DFT results

Crystal & Space group & System & Method & Remark & Result \\
\hline
Ba$_{3}$Zr$_{2}$O$_{7}$ & I4/mmm & N$_{O}$, 8g (0, 0.5, 0.1) & r2SCAN with HSE06 band edges & - & number of unpaired electrons in the +3 charge state 2; number of unpaired electrons in the +2 charge state 1; number of unpaired electrons in the +1 charge state 0.00; number of unpaired electrons in the 0 charge state 1; number of unpaired electrons in the -1 charge state 0.00 \\
(H3O)LiSO4 & Pna21 & H vacancy, site 4a at 0.01 0.18 0.48 & r2SCAN with HSE06 band edges & further charges may be stable & number of unpaired electrons in the 0 charge state 1; number of unpaired electrons in the -1 charge state 0.00 \\
MgSc2S4 & Fd-3m & Li on Mg's site & r2SCAN with HSE06 band edges & - & number of unpaired electrons in the 0 charge state 1; number of unpaired electrons in the -1 charge state 0.00 \\
BaBi$_{2}$B$_{4}$O$_{10}$ & P2$_{1}$/c & La$_{Ba}$ & r2SCAN with HSE06 band edges & further charges may be stable & number of unpaired electrons in the +1 charge state 0.00; number of unpaired electrons in the 0 charge state 1 \\
cubic potassium hexafluoroantimonate & - & V$_{F}$ & r2SCAN with HSE06 band edges & By its imaginary polar vibration the perfect crystal would distort at 0 K, and these numbers are for the undistorted form & number of unpaired electrons in the +1 charge state 0.00; number of unpaired electrons in the 0 charge state 1; number of unpaired electrons in the -1 charge state 0.00 \\
Ag$_{2}$CdGeTe$_{3}$Se & Cm & V$_{Ge}$ & r2SCAN+rVV10 with HSE06 band edges & - & number of unpaired electrons in the +2 charge state 0.00; number of unpaired electrons in the 0 charge state 0.00; number of unpaired electrons in the -1 charge state 1 \\
NaVO$_{2}$F$_{2}$ & P2$_{1}$ & S$_{F}$, site 2a: 0.36 0.5 0.24 & r2SCAN with HSE06 band edges & further charges may be stable & number of unpaired electrons in the +3 charge state 0.00; number of unpaired electrons in the +2 charge state 1; number of unpaired electrons in the +1 charge state 0.00; number of unpaired electrons in the 0 charge state 1; number of unpaired electrons in the -1 charge state 0.00 \\
Mg$_{3}$Se$_{2}$S & Cc & Li$_{Mg}$, site 4a: 0.02 0.42 0.01 & r2SCAN+rVV10 with HSE06 band edges & further charges may be stable & number of unpaired electrons in the 0 charge state 1; number of unpaired electrons in the -1 charge state 0.00 \\
Sc2(CN2)3 & R-3c & Zr on Sc's site & r2SCAN with HSE06 band edges & further charges may be stable & number of unpaired electrons in the +1 charge state 0.00; number of unpaired electrons in the -1 charge state 0.00; number of unpaired electrons in the -2 charge state 1 \\
YScSe$_{3}$ & C2/m & Mg$_{Y}$ & r2SCAN+rVV10 with HSE06 band edges & further charges may be stable & number of unpaired electrons in the 0 charge state 1; number of unpaired electrons in the -1 charge state 0.00 \\
Au(SeO3)Cl & P-1 & interstitial Cl & r2SCAN+rVV10 with HSE06 band edges & - & number of unpaired electrons in the +1 charge state 0.00; number of unpaired electrons in the 0 charge state 1; number of unpaired electrons in the -1 charge state 0.00 \\
YWN$_{3}$ & P2$_{1}$/m & W$_{N}$, Wyckoff position 2e at (0.07, 0.25, 0.65) & r2SCAN with HSE06 band edges & further charges may be stable & number of unpaired electrons in the +2 charge state 1; number of unpaired electrons in the +1 charge state 0.00 \\
Ba$_{3}$SiO$_{5}$ (tribarium silicate) & I4/mcm & Al$_{Si}$ & r2SCAN with HSE06 band edges & further charges may be stable & number of unpaired electrons in the 0 charge state 1; number of unpaired electrons in the -1 charge state 0.00 \\
PtGeSe & Pca2$_{1}$ & Sb$_{Se}$ & r2SCAN with HSE06 band edges & - & number of unpaired electrons in the 0 charge state 1; number of unpaired electrons in the -1 charge state 0.00 \\
SrMg2As2 & P-3m1 & As vacancy & r2SCAN+rVV10 with HSE06 band edges & further charges may be stable & number of unpaired electrons in the +2 charge state 1; number of unpaired electrons in the +1 charge state 0.00 \\
ordered Sr$_{0.5}$Ca$_{0.5}$CO$_{3}$ & Pmc2$_{1}$ & Cl$_{O}$, Wyckoff position 2b at (0.5, 0.15, 0.88) & r2SCAN with HSE06 band edges & further charges may be stable & number of unpaired electrons in the +1 charge state 0.00; number of unpaired electrons in the 0 charge state 1; number of unpaired electrons in the -1 charge state 0.00 \\
ZnSb2O4 & P42/mbc & F on O's site, site 8h at 0.14 0.4 0 & r2SCAN with HSE06 band edges & - & number of unpaired electrons in the +1 charge state 0.00; number of unpaired electrons in the 0 charge state 1; number of unpaired electrons in the -1 charge state 0.00 \\
Hf3ZrO8 & P1 & Fe on Hf's site, site 1a at 0.53 0.5 0.94 & r2SCAN with HSE06 band edges & - & number of unpaired electrons in the +1 charge state 3; number of unpaired electrons in the 0 charge state 4; number of unpaired electrons in the -1 charge state 5; number of unpaired electrons in the -2 charge state 4; number of unpaired electrons in the -3 charge state 3; number of unpaired electrons in the -4 charge state 2 \\
GaTeF & Pm & Co$_{Ga}$, Wyckoff position 1b at (0.14, 0.5, 0.52) & r2SCAN+rVV10 with HSE06 band edges & - & number of unpaired electrons in the +1 charge state 1; number of unpaired electrons in the -1 charge state 3; number of unpaired electrons in the -2 charge state 2 \\
BaMo$_{4}$O$_{8}$(PO$_{4}$)$_{2}$ & I$\bar{4}$2m & Fe$_{Mo}$ & r2SCAN with HSE06 band edges & further charges may be stable & number of unpaired electrons in the 0 charge state 4; number of unpaired electrons in the -1 charge state 5 \\
ordered Ca$_{3}$BiAs$_{0.5}$P$_{0.5}$ & P2$_{1}$/c & O$_{Bi}$ & r2SCAN+rVV10 with HSE06 band edges & - & number of unpaired electrons in the +1 charge state 0.00; number of unpaired electrons in the 0 charge state 1 \\
CuMg$_{2}$AlSe$_{4}$ & I$\bar{4}$2m & V$_{Al}$ & r2SCAN with HSE06 band edges & - & number of unpaired electrons in the +2 charge state 1; number of unpaired electrons in the +1 charge state 0.00; number of unpaired electrons in the 0 charge state 3; number of unpaired electrons in the -1 charge state 2; number of unpaired electrons in the -2 charge state 1; number of unpaired electrons in the -3 charge state 0.00 \\
AgScSe$_{2}$ & P$\bar{3}$m1 & Sc$_{Ag}$ & r2SCAN with HSE06 band edges & further charges may be stable & number of unpaired electrons in the +2 charge state 0.00; number of unpaired electrons in the +1 charge state 1 \\
okayamalite (Ca$_{2}$SiB$_{2}$O$_{7}$) & - & N$_{O}$, frac. coords [0.08, 0.18, 0.81], Wyckoff symbol 8f & r2SCAN with HSE06 band edges & - & number of unpaired electrons in the +2 charge state 1; number of unpaired electrons in the 0 charge state 1; number of unpaired electrons in the -1 charge state 0.00 \\